Calculations on Ca2Ga2GeO7 (P21) with r2SCAN yield a magnetic moment of 0.00 μB per atom.
With r2SCAN, we obtain for V6Ni16Si7 (Fm-3m) a magnetic moment of 0.12 μB per atom.
Calculations on Cs2Ti4O9 (C2/m) with r2SCAN yield a magnetic moment of 0.00 μB per atom.
Calculations on Hf2MoIr (Fm-3m) with r2SCAN (remark: the magnetic order is undecided) yield a magnetic moment of 0.05 μB per atom.
With r2SCAN, we obtain for Li4Ca3P4 (Immm) a magnetic moment of 0.00 μB per atom.
With r2SCAN, we obtain for clinopyroxene MgGeO3 (C2/c) a magnetic moment of 0.00 μB per atom.
With r²SCAN+rVV10, we obtain for Ca4LaTe5 (I4/m) a magnetic moment of 0.00 μB per atom.
Calculations on NaAg3O2 (Ibam) with r2SCAN yield a magnetic moment of 0.00 μB per atom.